DFT results

Bi incorporated on the P sublattice (BiP) in K2AuP in Cmcm, orthorhombic (on 1 of 8 sublattice sites) was studied in WC (remark: doubtful: it includes the strain energy of another functional's geometry), where its energy of substitution equals 0.51 eV.